Cu2NiGe in I4/mmm, tetragonal was studied in r2SCAN, where its enthalpy of formation equals -0.05 eV per atom.